At the B3LYP-D4/C-PCM with no outer waters level, the [Cd(C6H4N3)(H2O)5]⁺ cation in water (octahedral, singlet, ligand bound by 1 ring N; ligand, in any protonation state: benzotriazole) shows a Cd–N(ring) bond length of 2.228 Å, a shortest Cd–O(water) distance of 2.344 Å and a longest Cd–OH2 bond length of 2.430 Å.